Calculated properties

At the ωB97M-V/SMD//B3LYP-D4 level, the aqueous cleavage of the Ge-Si bond of Ge(SiH3)2(OH)-SiH3 (a cluster model of SiGe) by HF2⁻ with NH4⁺ (3 further explicit waters, etchant at 1 mol/L, its parts already together, direct path with no adduct) (remark: this method missed its lab check; no saddle was found, so a constrained structure stands in for it) shows an electronic energy of TS1 relative to separated reactants, Ge–F forming and Ge–Si breaking of 103.2 kJ mol⁻¹.